Simulation summary

Calculations on intermetallic Co2Ag(110) surface (I4/mmm) (9.4 Å thick film) with PBEsol yield a γ_surf of 1.88 J/m^2.

Calculations on the (110) surface of Mn2CdSi (P4/mmm) (7.7 Å film) with PBEsol yield a γ_surf of 1.54 J/m^2.

With r²SCAN, we obtain for intermetallic W3Re(010) surface (Immm) (6.6 Å thick film) a γ_surf of 3.38 J/m^2.

Calculations on In3As2Sb(11-20) surface (P3m1) (4.4 Å thick film) with PBE (remark: doubtful: it includes the strain energy of another functional's geometry) yield a γ_surf of 0.34 J/m^2.

Calculations on trigonal barium disilicide(11-20) surface (4.1 Å thick film) with PBEsol yield a γ_surf of 0.77 J/m^2.

Calculations on the (110) surface of zinc selenide (ZnSe) (5.9 Å thick film) with PBE (remark: doubtful: it includes the strain energy of another functional's geometry) yield a γ_surf of 0.32 J/m^2. Experimentally, it has a surface energy of 0.6 J/m² ((110) face, fracture energy, fracture experiments).

Calculations on Ga2In3As4Sb(100) surface (Imm2) (4.2 Å thick film) with PBE+D3(BJ) (remark: doubtful: it includes the strain energy of another functional's geometry) yield a γ_surf of 0.56 J/m^2.

With Stillinger-Weber (force field), we obtain for zinc-blende cadmium selenide(110) surface (F-43m) (13.2 Å thick film) a γ_surf of 0.78 J/m^2.

With PBE, we obtain for the (001) surface of indium bismuthide (InBi) (P4/nmm) (9.7 Å thick film) a γ_surf of 0.21 J/m^2.

Calculations on the (010) surface of titanium monosilicide (TiSi) (Cmmm) (8.4 Å thick film) with PBEsol (remark: doubtful: it includes the strain energy of another functional's geometry) yield a γ_surf of 1.40 J/m^2.

Calculations on the (010) surface of NbMo5 (Cmmm) (6.7 Å film) with PBEsol yield a γ_surf of 3.09 J/m^2.

With PET-OMAD-S (machine-learned potential), we obtain for the (001) surface of scandium indium nitride ScInN2 (I41/amd) (9.1 Å thick film) a γ_surf of 1.11 J/m^2.